{"compound": "hexagonal LaPd2", "space_group": "P6/mmm, #191", "method": "PBEsol+SOC", "theoretical band gap [eV]": 0.0}